amorphous InGaZnO$_4$ generated with a cooling rate of 270 K/ps, O atom (bonded to 2 In, 1 Ga and 1 Zn; to 1 In, 1 Ga and 1 Zn without the defect; 3.67 Å from the defect) at an O vacancy holding one H (charge -1; as H on metal; the missing O was bonded to 1 In and 3 Zn; nearest metals In at 1.6 Å, In at 1.8 Å, Zn at 2.0 Å, Zn at 3.6 Å and In at 3.9 Å) by r2SCAN meta-GGA (remark: such values missed their lab check; a learned potential made the glass; metals trap two of the electrons, and in HSE06 such forms are almost never as stable as charge +1; includes a lasting rearrangement of the glass) => quadrupole coupling C_Q of ¹⁷O 4.10 MHz, field-gradient asymmetry η 0.24